compound & space group & method & hole mass (harmonic mean over directions) [m_e] \\
\hline
Zr$_{2}$SnS$_{6}$ & No. 164 & rev-vdW-DF2 & 0.733 \\